First-principles data

According to r2SCAN, a Zn atom (bonded to 4 O at 1.92 to 2.04 Å) in low-density a-InGaZnO4 (ρ = 5.53 g/cm³) (defect-free, quenched sample 2) (remark: such values missed their lab check; a learned potential made the glass) has a quadrupole coupling C_Q of ⁶⁷Zn of 17.5 MHz and a field-gradient asymmetry η of 0.73.